First-principles data

| formula | space group | method | remark | result |
|---|---|---|---|---|
| Rb3Cr2H9 | R3m, no. 160 | r2SCAN+rVV10 | - | highest magnetic moment on any atom 2.05 μ_B; saturation magnetization 0.00 T; FM stabilisation energy against the most favourable competing order -171 meV per magnetic atom |
| CoCrO(PO4) | C2/m, no. 12 | r2SCAN+U | - | highest magnetic moment on any atom 2.49 μ_B; saturation magnetization 0.00 T; FM stabilisation energy against the most favourable competing order -33 meV per magnetic atom |
| Li5Mn3O8 | C2/m, no. 12 | r2SCAN+U | the magnetic order is undecided | highest magnetic moment on any atom 3.32 μ_B; saturation magnetization 0.86 T; FM stabilisation energy against the most favourable competing order 0.0 meV per magnetic atom |
| Li2MgNi2O5 | Cm, no. 8 | r2SCAN | - | highest magnetic moment on any atom 1.36 μ_B; saturation magnetization 0.28 T; magnitude of the spin polarisation of the Fermi-level density of states 100 %; FM stabilisation energy against the most favourable competing order 4.6 meV per magnetic atom |
| Gd3(BO3)S3 | P-1, no. 2 | r2SCAN | the magnetic order is undecided | highest magnetic moment on any atom 6.92 μ_B; saturation magnetization 0.00 T; FM stabilisation energy against the most favourable competing order -2 meV per magnetic atom |
| NaCa2Co3O9 | P-3c1, no. 165 | r2SCAN | the magnetic order is undecided | highest magnetic moment on any atom 2.13 μ_B; saturation magnetization 0.64 T; magnitude of the spin polarisation of the Fermi-level density of states 72 % |
| spinel NiRh2S4 | - | r2SCAN | - | highest magnetic moment on any atom 0.54 μ_B; saturation magnetization 0.00 T; magnitude of the spin polarisation of the Fermi-level density of states 0.0 %; FM stabilisation energy against the most favourable competing order -5 meV per magnetic atom |
| LiOsIF5 | P4/n, no. 85 | r2SCAN | - | highest magnetic moment on any atom 1.27 μ_B; saturation magnetization 0.00 T; FM stabilisation energy against the most favourable competing order -10 meV per magnetic atom |
| EuPdAs | P63/mmc, no. 194 | PBE | - | highest magnetic moment on any atom 6.64 μ_B; saturation magnetization 1.14 T; magnitude of the spin polarisation of the Fermi-level density of states 83 %; FM stabilisation energy against the most favourable competing order 4 meV per magnetic atom |
| BaMnRuAs2 | P4/nmm, no. 129 | r2SCAN | - | highest magnetic moment on any atom 3.93 μ_B; saturation magnetization 0.00 T; magnitude of the spin polarisation of the Fermi-level density of states 0.0 %; FM stabilisation energy against the most favourable competing order -416.5 meV per magnetic atom |
| CrTiS2 | P-3m1, no. 164 | PBE | - | highest magnetic moment on any atom 2.72 μ_B; saturation magnetization 0.00 T; magnitude of the spin polarisation of the Fermi-level density of states 0.0 %; FM stabilisation energy against the most favourable competing order -62 meV per magnetic atom |
| Lu4V3TcO14 | R-3m, no. 166 | r2SCAN+U | - | highest magnetic moment on any atom 1.70 μ_B; saturation magnetization 0.28 T; FM stabilisation energy against the most favourable competing order 12.6 meV per magnetic atom |
| LiCr2Be3 | P63/mmc, no. 194 | r2SCAN | - | highest magnetic moment on any atom 3.00 μ_B; saturation magnetization 0.00 T; magnitude of the spin polarisation of the Fermi-level density of states 0.0 %; FM stabilisation energy against the most favourable competing order -515 meV per magnetic atom |
| Fe4CoNiIr2 | R-3m, no. 166 | r2SCAN | - | highest magnetic moment on any atom 3.26 μ_B; saturation magnetization 1.99 T; magnitude of the spin polarisation of the Fermi-level density of states 75 %; FM stabilisation energy against the most favourable competing order 39 meV per magnetic atom |
| Ba5Fe2Po2O6 | I4/mmm, no. 139 | r2SCAN | - | highest magnetic moment on any atom 3.60 μ_B; saturation magnetization 0.00 T; magnitude of the spin polarisation of the Fermi-level density of states 0.0 %; FM stabilisation energy against the most favourable competing order -145 meV per magnetic atom |
| Sc2PdAl3 | P63/mmc, no. 194 | r2SCAN | the magnetic order is undecided | highest magnetic moment on any atom 0.31 μ_B; saturation magnetization 0.11 T; magnitude of the spin polarisation of the Fermi-level density of states 49 %; FM stabilisation energy against the most favourable competing order 3 meV per magnetic atom |
| LaAcFe2O6 | R-3, no. 148 | r2SCAN+rVV10 | - | highest magnetic moment on any atom 3.79 μ_B; saturation magnetization 0.00 T; FM stabilisation energy against the most favourable competing order -336 meV per magnetic atom |
| Lu3Co4Al5 | Pm, no. 6 | r2SCAN | - | highest magnetic moment on any atom 0.57 μ_B; saturation magnetization 0.01 T; magnitude of the spin polarisation of the Fermi-level density of states 4 % |
| Rb2WBr6 | I4/mmm | r2SCAN | - | highest magnetic moment on any atom 1.30 μ_B; saturation magnetization 0.00 T |
| Cu3FePdO8 | Cm, no. 8 | r2SCAN | - | highest magnetic moment on any atom 2.10 μ_B; saturation magnetization 0.00 T; FM stabilisation energy against the most favourable competing order -37 meV per magnetic atom |
| FePd2Cu | I4/mmm, no. 139 | r2SCAN | - | highest magnetic moment on any atom 3.45 μ_B; saturation magnetization 0.85 T; magnitude of the spin polarisation of the Fermi-level density of states 46 %; FM stabilisation energy against the most favourable competing order 80 meV per magnetic atom |
| CsFeCl4 | Cmcm, no. 63 | r2SCAN+U+rVV10 | - | highest magnetic moment on any atom 3.96 μ_B; saturation magnetization 0.00 T; FM stabilisation energy against the most favourable competing order -197 meV per magnetic atom |
| Li5Mn4O10 | P1, no. 1 | r2SCAN+U | - | highest magnetic moment on any atom 3.22 μ_B; FM stabilisation energy against the most favourable competing order -6 meV per magnetic atom |
| Ca(O2)2 | I4/mcm, no. 140 | r2SCAN | - | highest magnetic moment on any atom 0.27 μ_B; saturation magnetization 0.00 T; FM stabilisation energy against the most favourable competing order -12.5 meV per magnetic atom |